Simulation summary

Formula, Case, Theory, Remark, D(0 K) [eV]
the gas-phase dissociation AlMe2Ph⁺ → AlMe2 + Ph⁺, -, ωB97M-V//ωB97X-D3(BJ), not checked against measurements, 3.60
LaCl2(NCO)⁺ → Cl⁺ + LaCl(NCO) in the gas phase, -, ωB97M-V//ωB97X-D3(BJ), not checked against measurements, 8.50
fragmentation of gaseous IrO2Br⁺ to IrOBr⁺ and a neutral O atom, -, ωB97M-V//ωB97X-D3(BJ), not checked against measurements, 4.26
the gas-phase dissociation Os(OH)4⁻ → Os(OH)3 + OH⁻, -, ωB97M-V//ωB97X-D3(BJ), not checked against measurements, 3.88
gas-phase dissociation PhNMe2⁺ → C8H10N (SMILES [CH2]N(C)c1ccccc1) + H⁺, "parent molecule: N,N-dimethylaniline", ωB97M-V//ωB97X-D3(BJ), not checked against measurements, 10.14
the gas-phase dissociation RuCp(SiH3)(CO)⁻ (rearranged) → RuCp(CO) + SiH3⁻, -, ωB97M-V//ωB97X-D3(BJ), not checked against measurements, 3.32
gas-phase dissociation MoCp(OH)⁺ → Mo(OH) + Cp⁺, -, ωB97M-V//ωB97X-D3(BJ), not checked against measurements, 6.23
GeF2I2⁺ → F⁺ + GeFI2 in the gas phase, -, ωB97M-V//ωB97X-D3(BJ), not checked against measurements, 12.27